First-principles data

| Crystal | System | Theory | Remark | Core-level Zn 2p3/2 binding energy (from the vacuum level of the adsorbate-free surface, calibrated to one measured line) [eV] |
|---|---|---|---|---|
| hydroxylated wurtzite ZnO(0001) (5.6 bridging OH/nm²) | surface Zn atom (bonded to 4 O; 1.2 Å below the adsorbate-free surface's top heavy atom) beside intact adsorbed trisilylamine, coverage 0.92 per nm² | PBEsol ΔSCF on r²SCAN+rVV10 geometries | its lab check passed, but had no case like this; the slab has an unscreened polarization field; the slab's own field lowers the top's lines by roughly 0.2 eV against the substrate's; its calibration, in a metal, may not carry over; at best metastable, as a reacted form is lower; a bond of the surface opens | 1024.55 |